DFT results

InS, sheet, parallel bilayer, S-on-In stacking by MS2 => ionization potential 6.3 eV
ordered In0.5Ga0.5Se, sheet, bilayer, 180° twist, Se on top of Se by r²SCAN+rVV10 (remark: doubtful) => ionization potential 6.2 eV
ordered AlSe0.5S0.5, sheet, bilayer, one layer rotated by 180°, Se directly above S by HSEsol (remark: doubtful) => ionization potential 6.5 eV
Bi2S3, sheet, bilayer, parallel stacking, S over S by PBEsol+D3(BJ) => ionization potential 6.0 eV
ScSbSe2Te, sheet, two layers, turned 180°, Te over Se by DFT (r2SCAN) (remark: doubtful: the smearing may have much effect on the result) => ionization potential 3.9 eV
ScBiSe2Te, sheet, parallel bilayer, Te-on-Sc stacking by DFT (LDA) (remark: doubtful) => ionization potential 6.4 eV
HfSe2, sheet, bilayer, 180° twist, Se on top of Se by DFT (LDA) => ionization potential 5.6 eV
MoTe2, sheet, 180°-twisted bilayer with Te in the hollow position by DFT (r2SCAN) => ionization potential 5.0 eV